First-principles data

formula	symmetry	method	unit-cell parameter a [Å]	mass per unit volume [g/cm3]	average nearest-neighbour interatomic distance [Å]	min. internuclear distance [Å]
IrKCs2H6	No. 225	HSE06	8.866	4.796	2.093	1.691